First-principles data

A V_{H} center in WONH (P3m1, No. 156) was studied in a hydrogen-like model (on r2SCAN+rVV10's band mass) (remark: a hydrogen-like estimate), where its acceptor transition level relative to the valence band maximum equals 0.15 eV and its depth ΔE of the deepest defect level from the closer of E_c and E_v equals 0.15 eV.

A Zn_{In} center in magnesium indium sulfide (I-42m, No. 121) was studied in r2SCAN, against HSE06's band edges, where its acceptor transition level relative to the valence band maximum equals 1.04 eV, its depth ΔE of the deepest defect level from the closer of E_c and E_v equals 1.04 eV, its acceptor-related emission peak energy equals 0.98 eV and its classical capture barrier equals 0.32 eV.

Within r2SCAN+rVV10, against HSE06's band edges, a Sb_{Te} center in CdZn2BeTe4 (I-42m, No. 121) is found to have an acceptor transition level relative to the valence band maximum of 0.51 eV, a depth ΔE of the deepest defect level from the closer of E_c and E_v of 0.51 eV, an acceptor-related emission peak energy of 1.80 eV and a classical capture barrier of 3.83 eV.

A B_{Si} center in BaSnSi5N8 (Pmn21, No. 31) was studied in r2SCAN, against HSE06's band edges, where its acceptor transition level relative to the valence band maximum equals 0.72 eV and its depth ΔE of the deepest defect level from the closer of E_c and E_v equals 0.72 eV.

A B_{Si} center in silicon ditelluride (I-4, No. 82) was studied in r2SCAN, against HSE06's band edges, where its acceptor transition level relative to the valence band maximum equals 0.83 eV and its depth ΔE of the deepest defect level from the closer of E_c and E_v equals 0.83 eV.

Within r2SCAN, against HSE06's band edges, a F_{i} center in thortveitite (scandium disilicate) is found to have an acceptor transition level relative to the valence band maximum of 1.75 eV and a depth ΔE of the deepest defect level from the closer of E_c and E_v of 1.75 eV.

Within a hydrogen-like model (on r2SCAN's band mass), a Fe_{Co} center in ScHf2TaCo4Sb4 (P-42m, No. 111) (remark: a hydrogen-like estimate) is found to have an acceptor transition level relative to the valence band maximum of 0.02 eV and a depth ΔE of the deepest defect level from the closer of E_c and E_v of 0.02 eV.

Within r2SCAN, against HSE06's band edges, a Li_{Zn} center in Rb12Zn17GeS24 (C2, No. 5) is found to have an acceptor transition level relative to the valence band maximum of 1.30 eV and a depth ΔE of the deepest defect level from the closer of E_c and E_v of 1.30 eV.

A P_{S} center in Ag3Al5S9 (P1, No. 1) was studied in r2SCAN, against HSE06's band edges, where its acceptor transition level relative to the valence band maximum equals 0.51 eV and its depth ΔE of the deepest defect level from the closer of E_c and E_v equals 0.51 eV.

A H_{i} center in TlYTeSe (R3m, No. 160) was studied in a hydrogen-like model (on r2SCAN+rVV10's band mass) (remark: a hydrogen-like estimate), where its acceptor transition level relative to the valence band maximum equals 0.01 eV and its depth ΔE of the deepest defect level from the closer of E_c and E_v equals 0.01 eV.

Within r2SCAN+rVV10, against HSE06's band edges, a Be_{Al} center in Al3SbI6 (P21, No. 4) is found to have an acceptor transition level relative to the valence band maximum of 0.63 eV, a depth ΔE of the deepest defect level from the closer of E_c and E_v of 0.63 eV, an acceptor-related emission peak energy of 1.90 eV and a classical capture barrier of 1.12 eV.

Within r2SCAN, against HSE06's band edges, interstitial H in Li3Bi (Pm-3m) is found to have an acceptor transition level relative to the valence band maximum of 1.13 eV, a depth ΔE of the deepest defect level from the closer of E_c and E_v of 0.70 eV and a formation energy of interstitial H⁺ with the Fermi level at the valence band maximum of 0.72 eV.

A H_{i} center in InAlSi2Se4S2 (I4/mcm, No. 140) was studied in r2SCAN+rVV10, against HSE06's band edges, where its acceptor transition level relative to the valence band maximum equals 0.83 eV, its depth ΔE of the deepest defect level from the closer of E_c and E_v equals 0.83 eV and its formation energy of interstitial H⁺ with the Fermi level at the valence band maximum equals 1.43 eV.

Fe on Co's site in half-Heusler HfCoSb (F-43m) was studied in a hydrogen-like model (on r2SCAN's band mass) (remark: a hydrogen-like estimate), where its acceptor transition level relative to the valence band maximum equals 0.03 eV and its depth ΔE of the deepest defect level from the closer of E_c and E_v equals 0.03 eV.

A V_{K} center in potassium chloride (Cmcm, No. 63) was studied in r2SCAN, against HSE06's band edges, where its acceptor transition level relative to the valence band maximum equals 1.83 eV and its depth ΔE of the deepest defect level from the closer of E_c and E_v equals 1.83 eV.